First-principles data

aluminum–scandium co-doped tetragonal HfO2 (P42/nmc), on 3.12% and 3.12% of cation sites respectively, with 1.56% of O sites vacant as compensation, 0 GPa, Hf30AlScO63 quasirandom supercell, single configuration; r²SCAN+rVV10 (remark: this method missed its lab check; the tetragonal cell is distorted, and is tetragonal only on average); tr(ε^S)/3 (static, relative): 30.5; smallest principal value of εr^S (static): 19.8; second-largest principal static permittivity at constant strain: 31.8; largest principal static relative permittivity ε^S: 40.0
titanium mononitride (TiN) (Fm-3m, No. 225), brittle cleavage along a (100) sheet of Si solutes occupying Ti lattice sites, areal density of Si 2.79 per nm² (1 every 4 planar primitive cells), neutral cell, cleaved between layers 2.12 Å apart with Ti and N outermost on each face, Si on the surface after separation and relaxation; DFT (r2SCAN); WF (of the face with Si): 2.98 eV
a-InZnO (In:Zn = 1:2), H atom (neighbours Zn at 1.67 Å (which has 3 O), Zn at 1.70 Å (4 O); nearest O at 2.46 and 2.54 Å) at an O vacancy holding one H (charge -1; as H on metal; the missing O was bonded to 4 Zn; nearest metals Zn at 1.6 Å, Zn at 1.6 Å, Zn at 1.8 Å, Zn at 2.1 Å and Zn at 3.3 Å); DFT (r2SCAN) (remark: such values missed their lab check, which had only other elements; a learned potential made the glass; it may ionize in a larger cell; metals trap two of the electrons, and in HSE06 such forms are almost never as stable as charge +1; the sign means little, as η is near 1); ²H QCC (C_Q): -0.042 MHz; quadrupolar asymmetry: 0.89
4H-SiC (P63mc), Pd on C's site, 4H polytype, hexagonal (h) C site, neutral; DFT (PBEsol) (remark: from a small supercell, whose images affect the defect strongly); on-site force constant of Pd along the softest direction: 13.1 eV/Å²; Pd self-force constant in the principal direction of intermediate stiffness: 14.6 eV/Å²; Pd self-force constant along the stiffest principal axis: 23.0 eV/Å²